Computed values

lithium copper oxide (Li4Cu2O) [P4/nmm, no. 129], (113) face | DFT (r2SCAN) | γ_surf 0.49 J/m^2
thallium tin bromide (TlSn2Br5) [P21/c, no. 14], (001) face | r²SCAN+rVV10 | γ_surf 0.27 J/m^2
Cs2(NO3)Cl (101) surface [Pnma, no. 62] | r²SCAN+rVV10 | γ_surf 0.25 J/m^2
barium tungsten carbide (Ba3WC3) [P63, no. 173], (20-21) face | DFT (r2SCAN) | γ_surf 0.26 J/m^2